Calculated properties

monoclinic ZrO2 [P21/c], Rh on Zr's site, net spin 1 μB at charge 0 and 0 μB at charge -1 / HISS (remark: such values missed their lab check) / vertical PL energy, conduction band electron captured by the defect at q = 0 3.11 eV / vertical excitation energy from the defect level to the CBM, initial charge state -1 4.85 eV
Pt [Fm-3m], free-standing 1.81 nm thick (111) film, 8 atomic layers, 300 K, current along [10-1] / DFT-PBEsol (remark: not checked against measurements) / ballistic Landauer conductance per unit width at μ − EF = -0.2 eV 43.3 G₀/nm / ballistic Landauer conductance per unit width at μ − EF = -0.1 eV 46.0 G₀/nm / ballistic Landauer conductance per unit width at μ − EF = +0.1 eV 38.1 G₀/nm / ballistic Landauer conductance per unit width at μ − EF = +0.2 eV 32.0 G₀/nm
amorphous InGaZnO4 generated with a cooling rate of 3 K/ps, In atom (neighbours O at 2.05, 2.15, 2.16, 2.21, 2.22 and 2.25 Å; nearest metal Ga at 3.01 Å), defect-free, quenched sample 4 / DFT-r2SCAN (remark: not checked against measurements; a learned potential made the glass) / In 1s BE shift (initial state only) vs. mean In BE of the defect-free film -0.12 eV
clean (111) facet of Cu, reaction C2H5O* → C2H4O + H* at a full inhibitor layer of ethanol (bound by EtOH → C2H5O* + ½ H2; 4.7 per nm²), 1.48 nm² cell / transition-state theory on rev-vdW-DF2//r2SCAN+rVV10 (remark: r2SCAN+rVV10 missed its lab check on layers' densities and losses) / kB T² d ln k_fwd/dT at 250 °C 0.85 eV / lg(k_forward/s⁻¹) at 250 °C 5.6 / decadic logarithm of the reverse reaction rate constant, k in s⁻¹, at 250 °C 8.8
cleavage of the AuCl–Cl bond in gas-phase AuCl2 / CCSD(T)//ωB97X-D3(BJ) (remark: not checked against measurements) / bond dissociation energy at 0 K 2.36 eV
amorphous SiO2 with 4.1 OH per nm², reaction [C4H9O3P]H* + MoO2Cl2 → [C4H9O3P]MoO2Cl* + HCl at a full inhibitor layer of butylphosphonic acid (bound by BuPO3H2 + OH* → PC4H10O3* + H2O; 3.4 per nm²), less one molecule per cell,, 1.45 nm² cell, gas at 10 Pa / transition-state theory on rev-vdW-DF2//r2SCAN+rVV10 (remark: not checked against measurements; a chelated product may be lower; one patch of a glass that a learned potential made; the slab has a lower form; with estimated vibrations) / Ea for desorption of the gaseous product (Arrhenius, 400 °C) 0.30 eV / log10[k_des(product) (s⁻¹)] at 400 °C 12.8
F-43m phase of GaAs with Si-for-As substitution at 6.25% of the As positions (doping level 1.4×10²¹ cm⁻³), periodic array of neutral dopants, at the undoped r2SCAN lattice, no spin-orbit coupling / TASK on r2SCAN geometries (remark: not checked against measurements) / Fermi level position below the valence band maximum of the undoped host at the same hole concentration with a jellium background 0.362 eV
elementary step CH3I* → CH3* + I* at the Al/Rh-terminated (110) surface of RhAl / rev-vdW-DF2 (remark: not checked against measurements) / ΔEr (each adsorbed species calculated separately) -1.21 eV